Calculated properties

## TaSi2 (P6222), Ni on Ta's site
RPBE on r²SCAN geometries results
remark: not checked against measurements
dissolution energy of Ni with elemental bulk Ni and Ta as reference states: 2.08 eV

## β-Si3N4(0001) with a NH2 coverage of 6.0 nm⁻² and a NH coverage of 6.0 nm⁻², etch step (*N)2(*NH)SiF + MeOH(g) → (*N)2SiF(OCH3)···*NH2 (MeOH adding across the Si-N back bond (to *NH)), 1.50 nm² cell
transition-state theory on r²SCAN+rVV10 results
remark: this method missed its lab check on barriers
log10(rate/s⁻¹) per free site, from the gas at 1 Torr and 25 °C: -21.4
log10(rate/s⁻¹) per free site, from the gas at 1 Torr and 250 °C: -11.8
log10(rate/s⁻¹) per free site, from the gas at 1 Torr and 600 °C: -6.5
log10(k/s⁻¹) from the adsorbed state at 25 °C: -18.2
log10(k/s⁻¹) from the adsorbed state at 250 °C: -5.4
log10(k/s⁻¹) from the adsorbed state at 600 °C: 1.4

## a free-standing (101) film of 12 cation layers cut from polar orthorhombic (Pca21) HfO2, polar axis c, with 1 × (OH⁻ added on the positive face and H⁺ added on the negative face) per 36 Å² cell
PBEsol on r²SCAN+rVV10 geometries results
remark: not checked against measurements
surface energy σ (mean of both faces, relative to the crystal and free H2O at 0 K): 1.25 J m-2
E_rel w.r.t. monoclinic P21/c bulk and H2O(g) at 0 K: 296.5 meV per cation
relative energy of the parent bulk polymorph, referenced to bulk monoclinic P21/c: 60.0 meV per cation
energy of reaction of the pristine film with H2O, per charge pair formed on its faces (negative if exothermic): -3.910 eV

## a rearranged form of hydroxylated hexagonal La2O3(0001), with OH, after adsorbing 0.8 HF per nm², 1.20 nm² cell
r²SCAN+rVV10 results
remark: a rebuilt layer, which a real surface needn't reach
average net charge from Bader analysis per added F atom coordinated by 4 La and located over 0.6 Å lower than at least one of them: -0.83 e
average F-La bond length for added F bonded to 4 La (at least one of them more than 0.6 Å above the F): 2.570 Å

## ruthenium aluminide (RuAl) (Pm-3m), isolated 1.9 nm thick (110) slab, 9 atomic layers, with 7.9 F atoms/nm² adsorbed in an ordered layer on the top face, 300 K, current along [001]
RPBE on rescaled r²SCAN geometries results
remark: not checked against measurements; for the clean film: functionals differ widely on its moments
ballistic conductance ratio G/G_clean (same crystallographic direction): 0.959

## gas-phase dissociative electron attachment e⁻ + Ta(NMe2)2 → Ta(NMe2) + NMe2⁻
B2GP-PLYP-D3(BJ)//ωB97X-D3(BJ) results
remark: not checked against measurements; spin-contaminated
thermochemical threshold E_th(0 K): 3.62 eV

## gaseous GeMe2F, name: fluorodimethylgermanium
binary-encounter-Bethe (BEB) theory on Hartree-Fock orbitals with an ωB97M-V threshold results
remark: not checked against measurements
peak electron-impact TICS: 9.69 Å²
electron impact energy at maximum σ_ion: 78 eV

## atomic O adlayer on N-terminated ε-TaN(10-11), 1.12 nm² cell
rev-vdW-DF2 results
remark: not checked against measurements; the surface itself rearranges; the thin slab's top layer has slid
adlayer formation energy per adsorbate at 12.5/nm², with gas-phase O2 as the reference state: -3.47 eV

## α-Al2O3 with a fluorinated (0001) facet carrying bridging fluorine at an areal density of 15.3 nm⁻², surface O atom (bonded to 4 Al; 2.1 Å below the surface's top heavy atom; one of 21 alike)
r²SCAN+rVV10 results
distance from O to its nearest bonded Al neighbour: 1.84 Å
longest O-Al bond distance: 2.00 Å

## amorphous In-Zn oxide (In:Zn = 1:5), In atom (neighbours O at 2.06, 2.11, 2.19 and 2.19 Å; nearest metal Zn at 2.68 Å; 2.32 Å from the defect) with the most spin in its sphere at an O vacancy (charge +1; the missing O was bonded to 2 In and 2 Zn; nearest metals Zn at 2.0 Å, In at 2.3 Å, Zn at 2.5 Å, In at 2.9 Å and Zn at 3.3 Å)
HSE06 on r²SCAN geometries results
remark: not checked against measurements; a learned potential made the glass; it may ionize in a larger cell; this method's Ga and In couplings were 30 to 70% too small in two measured radicals; the isotropic part lacks core polarization; this form is never the stable one in HSE06
A_iso(¹¹⁵In): 2234 MHz
A_min(¹¹⁵In) (hyperfine principal value of smallest magnitude): 2195 MHz
¹¹⁵In hyperfine interaction along the principal axis of second-strongest coupling: 2200 MHz
largest-magnitude eigenvalue of the In-115 hyperfine matrix: 2308 MHz

## amorphous SiO2 with one OH group per six Si atoms (Si36O75H6 model), reaction Si-OH + H2 → Si-H + H2O of one molecule with one Si-OH bond, at one 1.62 Å bond picked as typical, with the attacked Si bonded to 4 O, and the leaving O to 1 H and 1 Si at an angle of 124° to the bond
transition-state theory on r²SCAN+rVV10 results
remark: not checked against measurements; the glass is a bond-switching model; may be several orders of magnitude too high; no tunnelling or back reaction
log₁₀ k (k in s⁻¹, from the reactant complex, 25 °C): -26.0
log10 of the reaction rate per bond in s⁻¹ at 25 °C, in equilibrium with the gas at 1 bar: -32.7

## SiMe3(NMe2) adsorbed on bare wurtzite ZnO(10-10), coverage 0.75 per nm², intact
r²SCAN+rVV10 results
surface deformation energy: 0.37 eV
deformation energy of the adsorbate: 0.27 eV
E_int between the deformed adsorbate and surface: -2.32 eV
nonlocal dispersion component of E_ads: -0.54 eV

## gas-phase ion-pair formation e⁻ + InMe2(OH2) → InMe(OH2)⁺ + CH3⁻ + e⁻
ωB97M-V//ωB97X-D3(BJ) results
remark: not checked against measurements
thermochemical threshold E_th(0 K): 7.93 eV

## non-crystalline InGaZnO4 formed by cooling at 270 kelvin per picosecond, In atom (neighbours O at 2.05, 2.08, 2.10 and 2.24 Å; nearest metal Ga at 2.94 Å; 2.4 Å from the defect) at an O vacancy (charge +1; the missing O was bonded to 2 In and 1 Ga; nearest metals In at 1.1 Å, In at 2.4 Å, Ga at 2.9 Å, Ga at 3.3 Å and Zn at 3.7 Å)
HSE06 on r²SCAN geometries results
remark: not checked against measurements; a learned potential made the glass; the structure isn't a minimum in HSE06; this method's Ga and In couplings were 30 to 70% too small in two measured radicals; the isotropic part lacks core polarization; this form is never the stable one in HSE06
A_iso(¹¹⁵In): 1169 MHz
A_min(¹¹⁵In) (hyperfine principal value of smallest magnitude): 1112 MHz
¹¹⁵In hyperfine interaction along the principal axis of second-strongest coupling: 1114 MHz
largest-magnitude eigenvalue of the In-115 hyperfine matrix: 1280 MHz

## protonolysis reaction TiBr4(g) + HCl(g) → TiBr3Cl(g) + HBr(g)
PW6B95-D3(BJ)//ωB97X-D3(BJ) results
remark: the same calculation in ωB97M-V missed its lab check on activation energies
298 K activation enthalpy for the singlet channel measured from the separated-reactant asymptote: 51.4 kJ mol⁻¹

## hcp Ru(0001) / L12 Al3Sc(111) junction, listed from the bottom up, matched at 13:3 surface cells, strained by up to 1.3%, each crystal's close-packed rows turned from the last one's by 16°
r²SCAN + Landauer transport results
remark: this method missed its lab check on sharp joins of pure metals; an idealized interface
specific resistance (resistance × area): 1.52 fΩ m²
mean electron reflectance for upward incidence from the lower Ru: 78.1 %
mean interface reflection probability for electrons from the upper Al3Sc: 33.0 %
Landauer conductance per unit area: 0.3658 ×10¹⁵ S/m²

## clean W(110), bis(ethylbenzene)molybdenum adsorbed on a full inhibitor layer of acetylacetone (enol) (bound by Hacac → C5H7O2* + ½ H2; 2.7 per nm²), less one molecule per cell,, 1.48 nm² cell
rev-vdW-DF2//r²SCAN+rVV10 results
remark: not checked against measurements
adsorption energy for molecular (undissociated) adsorption, negative if favourable: -0.70 eV

## gaseous BO(OH), name: hydroxooxoboron
binary-encounter-Bethe (BEB) theory on Hartree-Fock orbitals with an ωB97M-V threshold results
remark: not checked against measurements
electron-impact total ionization cross section (TICS) at 200 eV: 3.87 Å²
electron-impact total ionization cross section (TICS) at 500 eV: 2.44 Å²
electron-impact total ionization cross section (TICS) at 1000 eV: 1.52 Å²

## gaseous SnF4(thf), name: tetrafluoro(tetrahydrofuran)tin
binary-encounter-Bethe (BEB) theory on Hartree-Fock orbitals with an ωB97M-V threshold results
remark: not checked against measurements
peak electron-impact TICS: 16.3 Å²
electron impact energy at maximum σ_ion: 98 eV

## gas-phase dissociation BMe2(NSi2H6) → BMe2 + NSi2H6
PBE0-D3(BJ)//ωB97X-D3(BJ) results
remark: not checked against measurements
bond dissociation energy at 0 K: 5.59 eV

## copper (Cu) (Fm-3m), (5 5 -1) face, unreconstructed, vicinal to (110)
DFT (PBEsol) results
remark: not checked against measurements
E_vac − E_F: 4.52 eV

## amorphous SiO2 with 4.1 OH per nm², reaction O-H* + Hf(NMe2)4 → O-Hf(NMe2)3* + HNMe2 (Hf(NMe2)4 = tetrakis(dimethylamido)hafnium) at a full inhibitor layer of dichlorodimethylsilane (bound by SiMe2Cl2 + H* → SiC2H6Cl* + HCl; 2.8 per nm²), less one molecule per cell,, 1.45 nm² cell, gas at 10 Pa
transition-state theory on rev-vdW-DF2//r²SCAN+rVV10 results
remark: not checked against measurements; from a constrained structure, not a true saddle; one patch of a glass that a learned potential made; the slab has a lower form; with estimated vibrations
Arrhenius activation energy of the reaction from the adsorbed state at 250 °C: 0.19 eV
base-10 logarithm of the unimolecular rate constant from the adsorbed state in s⁻¹ at 250 °C: 8.1
log10 of the backward rate constant (s⁻¹) at 250 °C: 3.2
log10 of the reactive uptake coefficient at 250 °C: -5.3

## 4H-silicon carbide, La dopant on a C site, on the 2b site with 4 Si neighbours at a mean 1.88 Å
DD-RSH-CAM results
remark: a further charge may be stable; this method missed its lab check
highest stable charge q: 5 e
minimum stable charge state: -1 e

## cleavage reaction Si2H6(a) → 2 SiH3(a) on the (CH3)3CN-covered Mo(110) facet (2.9 (CH3)3CN per square nanometre), 1.75 nm² cell
optB88-vdW//rev-vdW-DF2 results
remark: the same calculation in rev-vdW-DF2 missed its lab check on clean surfaces' barriers; the path may rise further; any barrier to entering the layer is left out; only an estimate, as no saddle converged
transition-state energy relative to the gas-phase reactant: -0.17 eV